First-principles data

Task: estimate the r2SCAN+rVV10 result for the band of the bend of CH bonded to two C and Ru (mixed with the C-C stretch of CH bonded to two C and Ru; the 4th highest in wavenumber of 6 such; 2 modes per cell) at the reacting site after the step RuCp2 → Ru(C5H5)* + C5H5* on Mo(110) (clean) (in-plane cell area of 1.1 nm²) (remark: the product may have lower forms).
Answer: share of the named motion in the band 56 %

Task: estimate the r²SCAN result for a Ga dangling bond back-bonded to three As atoms near the HfO₂/GaAs(110) interface (1.0 Å into the GaAs from interface 2, the lower (110) face of GaAs against HfO2, total charge 0, reaction: Ga• + H2O → Ga-OH + H) (remark: one path at one site in one model; the released atom ends up bonded, not free; not checked against measurements).
Answer: energy of the transition state relative to the neutral dangling bond alone and H2O in the gas 0.35 eV and energy of the final state relative to the neutral dangling bond alone and H2O in the gas -0.52 eV